{"compound": "the reaction SiCl2SiCl3* → SiCl3* + SiCl2* on Si-terminated Mo3Si(110)", "method": "RPBE//rev-vdW-DF2", "energy barrier for the surface reaction from the adsorbed initial state [eV]": 0.50}
{"compound": "hydroxylated monoclinic ZrO2(-111) with a bridging OH coverage of 4.5 per nm², in which 3.0 OH per nm² have been replaced by Br", "system": "1.33 nm² supercell", "method": "rev-vdW-DF2//r2SCAN+rVV10", "vacuum-level shift ΔE_vac from the unmodified surface, with the slab-interior potential as reference [eV]": 1.16}
{"compound": "gaseous SbOCl3", "system": "name: trichlorooxoantimony", "method": "CCSD(T)//ωB97X-D3(BJ)", "remark": "not checked against measurements", "vertical ionization potential [eV]": 10.99, "AIE [eV]": 10.33, "vertical electron affinity [eV]": 1.59, "EA (adiabatic) [eV]": 2.88, "vertical detachment energy (VDE) of the anion [eV]": 4.00}
{"compound": "polar orthorhombic (Pca21) Hf0.5Zr0.5O2 with Zn on 9.38% of the cation sites and compensating vacancies on 4.69% of the O sites", "system": "stress-free, one quasi-random Zr15Hf14Zn3O61 cell, uniform polarization reversal through the tetragonal structure", "method": "r2SCAN+rVV10", "remark": "not checked against measurements; the reversed state isn't stable", "barrier for reaching the tetragonal structure [meV per formula unit]": 11.2}
{"compound": "amorphous SiO2 slab bearing 4.1 OH per square nanometer of surface", "system": "band of the symmetric C-H stretch of CH3 bonded to Si (one mode per cell) at the reacting site after the step O-H* + SiMe2(NMe2)2 → O-SiMe(NMe2)2* + CH4, 1.5 nm² surface cell", "method": "r2SCAN+rVV10", "remark": "such values missed their lab check in r2SCAN+rVV10; one small patch, and a learned potential made the glass; the product may have lower forms", "harmonic wavenumber [cm-1]": 3020, "ν_anh (Morse estimate) [cm-1]": 2893, "harmonic wavenumber with deuterium substituted for hydrogen [cm-1]": 2171}
{"compound": "Hf adatom on a free-standing 1T-PtSe2 monolayer containing a single top-layer Se vacancy", "system": "at the top of the penetration barrier", "method": "r2SCAN+rVV10", "z coordinate relative to the sheet's mid-plane [Å]": -2.22, "Bader partial charge of hafnium [e]": 1.60, "Hirshfeld spin population of Hf, N↑ − N↓ [μB]": 0.45, "total magnetic moment [μB]": 0, "nearest-neighbour Hf–Se distance [Å]": 2.43, "nearest-neighbour Hf–Pt distance [Å]": 2.96}
{"compound": "polar o-HfO2 with 3.12% of the cations replaced by Ca and 1.56% of the O sites left vacant as compensation", "system": "film constrained in plane to the (111) net of the polar phase, biaxially strained by +3%, own lowest-energy orientation, alloy modeled by one Hf31CaO63 SQS", "method": "r2SCAN+rVV10", "remark": "not checked against measurements", "smallest of the three pseudocubic lattice parameters [Å]": 5.086, "intermediate edge length of the pseudocubic cell [Å]": 5.108, "maximum pseudocubic lattice parameter [Å]": 5.303}
{"compound": "Co", "space_group": "P63/mmc", "system": "randomly placed interstitial C atoms, 3.1 per 100 lattice sites, begun with parallel moments, atoms at rest, averaged over directions", "method": "LDA + Kubo-Greenwood on PBEsol geometries", "remark": "not checked against measurements; the extrapolation to zero broadening is over 20% unsure; functionals differ widely on it", "single-spin-channel residual resistivity ρ_0 (spin parallel to the initial magnetisation) [uOhm cm]": 19, "single-spin-channel residual resistivity ρ_0 (spin antiparallel to the initial magnetisation) [uOhm cm]": 39}
{"compound": "amorphous SiBCN with 8% H (modelled as Si28B24N54C8H10)", "system": "reaction Si-C + HF → Si-F + H-C of one molecule with one Si-C bond, at one 1.96 Å bond picked as typical, with the attacked Si bonded to 3 N and 1 C, and the leaving C to 1 B and 3 Si at angles of 80°, 108° and 134° to the bond", "method": "r2SCAN+rVV10", "remark": "the glass is a bond-switching model; this glass's gap and easiest reactions may be those of defects", "computed HOMO–LUMO gap at Γ of the initial molecule-free cell [eV]": 2.67}
{"compound": "dissociative attachment process e + BOCl → O + BCl⁻ in the gas phase", "method": "r2SCAN-D4//ωB97X-D3(BJ)", "remark": "not checked against measurements", "reaction threshold energy from thermochemistry at 0 K [eV]": 8.20}
{"compound": "molybdenite (MoS2)", "space_group": "P63/mmc", "system": "S-site Bi", "method": "r2SCAN+rVV10", "Bader charge of the Bi atom in charge state 0 [e]": 0.45, "Bader charge of the Bi atom in charge state -1 [e]": 0.30}
{"compound": "Ru", "space_group": "Fm-3m", "system": "V on Ru's site at the coherent twin boundary on (111)", "method": "PBEsol on r2SCAN geometries", "remark": "not checked against measurements; the reference site may not be converged", "segregation energy at the site closest to the fault plane (negative = bound) [eV]": -0.116}